Simulation summary

Q: What does PBE give for RuCoNiAl3 (space group P4mm)?
A: The product of resistivity and electron mean free path along the c direction is 26.82 10⁻¹⁶ Ω m².